formula & theory & O-Si distance in the transition state (breaking bond) [Å] & magnitude of the transition state's imaginary frequency (rigid slab) [cm-1] & net Bader charge on the adsorbate in the transition state [e] & zero-point correction to the forward barrier [eV] \\
\hline
fragmentation of surface-bound SiHOH into surface-bound OH and SiH on the silicon-terminated (10-11) face of MoSi2 in its hexagonal form & rev-vdW-DF2 & 2.21 & 139 & -0.57 & -0.03 \\